DFT (LDA) gives B2 uranium arsenide a mean density of states in a window of roughly ±0.2 eV centred on E_F of 2.899 states/eV per atom, an average electron speed at the Fermi level of 1.424 10⁵ m/s, a near-E_F spin polarization of 75.96 %, a modulus of rigidity (Hill average) of 32.84 GPa, an isotropic Young's modulus in the Voigt–Reuss–Hill (VRH) scheme of 90.13 GPa and a C11 of 175.9 GPa. r2SCAN+SOC predicts that SrAu4As4 [I4/m] has a mean density of states in a window of roughly ±0.2 eV centred on E_F of 0.213 states/eV per atom.